Within r2SCAN, ScTaO4 (P-4m2) (remark: doubtful) is found to have an electron band mass of 0.74 m₀.